Calculated properties

Compound, Case, Method, Remark, F–C bond length [angstrom], z coordinate relative to the highest non-hydrogen atom of the slab without adsorbate [angstrom]
"a-Si2N2O terminated by NH2 (1.7 nm⁻²), OH (3.4 nm⁻²) and NH (3.4 nm⁻²)", "F atom (bonded to C; one of 6 alike) of intact adsorbed hexafluoroacetylacetone (enol), surface coverage 0.85 nm⁻²", r²SCAN+rVV10, "one small patch, and a learned potential made the glass; the surface is metastable, as it has a lower form; at best metastable, as a reacted form is lower", 1.34, 2.6